First-principles data

When the bound B–vacancy pair, with the vacancy on the Mo site, in moly disilicide [I4/mmm, tetragonal] (B adjacent to 4 Si and 3 Mo) is calculated with r2SCAN meta-GGA, the vibrational energy ħω of B in the fixed host (lowest of three modes) is 64 meV, the vibrational energy ħω of B in the fixed host (middle of three modes) is 85 meV and the vibrational energy ħω of B in the fixed host (highest of three modes) is 91 meV.
When the bound B–vacancy pair, with the vacancy on the Zr site, in zirconium disilicide [Cmcm, orthorhombic] (B coordination: 3 Si + 1 Zr, off-lattice host Si) is calculated with r2SCAN meta-GGA, the vibrational energy ħω of B in the fixed host (lowest of three modes) is 44 meV, the vibrational energy ħω of B in the fixed host (middle of three modes) is 54 meV and the vibrational energy ħω of B in the fixed host (highest of three modes) is 76 meV.
We ran r2SCAN meta-GGA on B trapped at a vacancy of Al in NbAl3 [I4/mmm] (the lowest of the inequivalent Al sites, B next to 4 Nb and 8 Al) and found that its vibrational energy ħω of B in the fixed host (lowest of three modes) is 19 meV, its vibrational energy ħω of B in the fixed host (middle of three modes) is 34 meV and its vibrational energy ħω of B in the fixed host (highest of three modes) is 34 meV.